First-principles data

Si (Fd-3m), interstitial potassium atom at a 90° Shockley partial dislocation, Burgers vector 1/6⟨112⟩, line along ⟨110⟩, glide plane (111), core structure: glide set, with the single-period reconstruction, one defect per 15.4 Å of line; HSE06 on r2SCAN geometries (remark: the same calculation in r2SCAN missed its lab check; the clean core has a lower form, which was corrected for); binding energy to the dislocation (positive if they attract, Fermi level 0.1 eV above the valence band) 2.83 eV; binding energy to the dislocation (positive if they attract, Fermi level 0.98 eV above the valence band) 2.61 eV